When O₂RuS₂Sr₂ [Imm2] (+1% biaxial strain in the (001) plane) is calculated with SevenNet-l3i5 (machine-learned potential), the cell volume per atom is 19 Å3/atom.